BaCu3Pt2 (P6/mmm) was studied in r²SCAN+SOC, where its density of states within about 0.2 eV of the Fermi level equals 0.320 states/eV per atom.
As2SSe2 (R-3m) (+3% biaxial strain in the (0001) plane) was studied in LDA (remark: without LO-TO splitting), where its top optical phonon equals 248 cm⁻¹.
Within GGA-PBEsol, Bi2O6Te (Ccce) is found to have a volume of 14.3 Å³ per atom.
Sc2ZnGeN4 (I-4) (+2.4% biaxial strain in the (110) plane) was studied in HSE, where its computed band gap equals 3.83 eV.